{"formula": "gas-phase reaction Mo(CH2CHCH2)4 → Mo(CH2CHCH2)2(CH2CHCH) + CH3CHCH2", "xc": "transition-state theory on PBE0-D3(BJ) with Lindemann falloff", "remark": "the same calculation in ωB97M-V missed its lab check on main-group rates", "log10 of the rate constant in s⁻¹ (300 °C, in 100 Pa of N2)": -6.6}
{"formula": "amorphous Ga2O3", "case": "Ga atom (with a share of the trapped electrons; neighbours O at 1.90, 1.94, 2.07 and 2.34 Å; nearest metal Ga at 2.46 Å; 1.66 Å from the defect) at an O vacancy (charge 0; the missing O was bonded to 3 Ga; nearest metals Ga at 1.1 Å, Ga at 1.7 Å, Ga at 2.6 Å, Ga at 3.1 Å and Ga at 3.5 Å)", "xc": "r²SCAN", "remark": "such values missed their lab check; a learned potential made the glass", "quadrupole coupling C_Q of ⁷¹Ga [MHz]": -25.7, "field-gradient asymmetry η": 0.55}
{"formula": "CuAu-type InGaAs2", "case": "indium on the arsenic site, In and Ga in alternate (001) planes (the real alloy is mostly random), charge 0, atom: In with 2 Ga at 2.53 Å and 2 In at 2.86 Å, part of the defect", "xc": "HSE06 ΔSCF on r2SCAN geometries", "remark": "such values missed their lab check, which had only other elements; one k-point can split like atoms by about 0.3 eV", "core-level In 3d binding-energy shift (relative to the perfect crystal) [eV]": -0.48}
{"formula": "quartz (SiO2)", "sg": "P3_221", "case": "oxygen-oxygen pair (O_i–O_i), net charge -2 e", "xc": "r²SCAN", "remark": "such values missed their lab check; the frozen core may make Si's shifts 10 to 20% too large", "initial-state Si 2p binding-energy shift from the perfect crystal (one atom 1.5 Å from the defect's centre) [eV]": -2.31, "initial-state Si 2p binding-energy shift from the perfect crystal (one atom 2.1 Å from the defect's centre) [eV]": -1.89, "initial-state Si 2p binding-energy shift from the perfect crystal (one atom 3.0 Å from the defect's centre) [eV]": -2.07}
{"formula": "Si(111), with one Br on each top Si atom", "case": "etch step (*Si)2SiBr2 → the surface without it + SiBr2(g) (SiBr2 leaving; once the site has reacted with 1 HBr), 1.15 nm² cell", "xc": "r2SCAN+rVV10", "remark": "this method missed its lab check on barriers; includes the strain of a crowded layer; other bonds change too", "activation barrier [eV]": 0.92, "reverse barrier (from the adsorbed products) [eV]": 0.55, "overall barrier (largest rise from any state to a later one, desorption included) [eV]": 0.92}
{"formula": "isolated Sn atom on substrate-free single-layer h-BN with a 21.8° misorientation tilt boundary of pentagons and heptagons having homonuclear B-B bonds", "case": "at the transition state for crossing the sheet", "xc": "r2SCAN+rVV10", "deformation energy of the sheet [eV]": 10.67}
{"formula": "the transition state of the gas-phase abstraction Ni(acac)2 + Cl → Ni(CH3C(O)CHC(CH2)O)(acac) + HCl", "case": "quartet path; acac: acetylacetonate", "xc": "ωB97X-D3(BJ)", "magnitude of the imaginary frequency [cm-1]": 1008, "C-Cl distance (additional bond between the two reactants) [Å]": 2.83, "C-Cl Mayer bond order (additional bond between the two reactants)": 0.12, "total Hirshfeld charge on the first reactant's atoms [e]": 0.19, "net spin population on the first reactant's atoms": 2.56}
{"formula": "N dopant at the O site of amorphous In-Ga-O with cation ratio In:Ga = 1:2", "case": "EF at the conduction band edge, referenced to half the total energies of N2 and O2", "xc": "HISS", "remark": "a learned potential made the glass; not checked against measurements, and a related check on crystals missed; a single hole may be bound too weakly", "standard deviation over sites of the formation energy (charge 0) [eV]": 0.38}